free-standing (10-10) film of 4 cation layers cut from hexagonal (P-3m1) La2O3, indices based on a 3.9 × 3.9 × 6.1 Å unit cell, 2×1 supercell, coverage of 2 H2O per 48 Å² on each side
functional: r²SCAN+rVV10
remark: not checked against measurements; sensitive to the arrangement of H
mean M–(μ_4-O) bond distance on the face with the higher vacuum energy level: 2.39 angstrom
mean Bader charge qB of oxygen with 4 cation neighbours at the face where the vacuum level is higher: -1.36 e
mean M–(μ_5-O) bond distance on the face with the higher vacuum energy level: 2.58 angstrom
mean Bader charge qB of oxygen with 5 cation neighbours at the face where the vacuum level is higher: -1.39 e
mean length of the bonds from μ_2-OH to cations on the higher-vacuum-level face: 2.46 angstrom
mean QTAIM charge of OH bonded to 2 cations at the surface with the higher vacuum energy level: -0.76 e

polar o-phase (Pca21) ZrO2 (010) film with 6 layers of metal ions and vacuum on both sides, polar c axis, coverage of 4 H2O per 27 Å² on each face
functional: r²SCAN+rVV10
remark: not checked against measurements
⟨dM–O⟩ for surface μ_4-O: 2.18 angstrom
average Bader charge of 4-fold coordinated surface O: -1.35 e
average bond length d_avg between surface OH and its 1 coordinating cation: 2.03 angstrom
mean Bader charge of surface μ_1-OH: -0.66 e
mean metal–ligand bond length of surface OH species attached to 2 metal centres: 2.16 angstrom
⟨q_Bader⟩ of μ_2-OH at the surface: -0.68 e